With DFT-r2SCAN, we obtain for hexagonal Al₃NiPd₂Zr₃ [P6̄2m] a near-Fermi-level density of states (DOS, window half-width ≈ 0.4 eV) of 0.483 states/eV per atom.
Calculations on the point defect Bᵢ⁰ in tetragonal V₅B₂Ge [I4/mcm] (supercell of 32 atoms) with DFT-HSE06 yield a near-Fermi-level density of states (DOS, window half-width ≈ 0.4 eV) of 0.279 states/eV per atom.
Calculations on Sc6Si2C [Fm-3m] with DFT-r2SCAN yield a near-Fermi-level density of states (DOS, window half-width ≈ 0.4 eV) of 0.887 states/eV per atom.
Calculations on tetragonal PdMgSrSi₂ [I4̄m2] with DFT-HSE06 yield a near-Fermi-level density of states (DOS, window half-width ≈ 0.4 eV) of 0.272 states/eV per atom.
With DFT (LDA), we obtain for rhombohedral NbHf₆C₇ [R3̄m] a near-Fermi-level density of states (DOS, window half-width ≈ 0.4 eV) of 0.203 states/eV per atom.
With DFT-HSE06, we obtain for the point defect V(Zr)⁰ (6-fold site) in monoclinic Pd₄Zr₃Ge₂Si₂ [C2/m] (supercell of 33 atoms) a near-Fermi-level density of states (DOS, window half-width ≈ 0.4 eV) of 0.252 states/eV per atom.
Calculations on the point defect V(C)⁰ in rhombohedral AlTi₂C [R3̄m] (supercell of 28 atoms) with DFT-HSE06 yield a near-Fermi-level density of states (DOS, window half-width ≈ 0.4 eV) of 0.378 states/eV per atom.
With DFT-r2SCAN, we obtain for the point defect In(Ru) in hexagonal Ru₂B₃ [P6₃/mmc] (1-in-16 replacement) a near-Fermi-level density of states (DOS, window half-width ≈ 0.4 eV) of 0.232 states/eV per atom.
With DFT-PBEsol, we obtain for Pt substituting for Pd in SrPd2GeP [I4mm] (1 in 10) a near-Fermi-level density of states (DOS, window half-width ≈ 0.4 eV) of 0.490 states/eV per atom.
With r2SCAN+SOC, we obtain for a neutral Ca vacancy (4-fold site) in Ca5NbN4F2 [Amm2] (36-atom cell) a near-Fermi-level density of states (DOS, window half-width ≈ 0.4 eV) of 0.082 states/eV per atom.
Calculations on N substituting for S (next to 3 Mo) in TiMo3S2Se6 [Cm] (1 in 4) with BEEF-vdW yield a near-Fermi-level density of states (DOS, window half-width ≈ 0.4 eV) of 0.381 states/eV per atom.
Calculations on orthorhombic Pd₄NiCoFe₄Mn₂ [Pmm2] with DFT-PBEsol yield a near-Fermi-level density of states (DOS, window half-width ≈ 0.4 eV) of 0.990 states/eV per atom, a degree of spin polarisation around EF of -38.28 %, a max. atomic spin moment ms of 3.441 Bohr magnetons and a mixing energy relative to Mn₂Fe₄CoNi₅ and Mn₂Fe₄CoPd₅ in the Pmm2 structure of 23.10 meV atom⁻¹.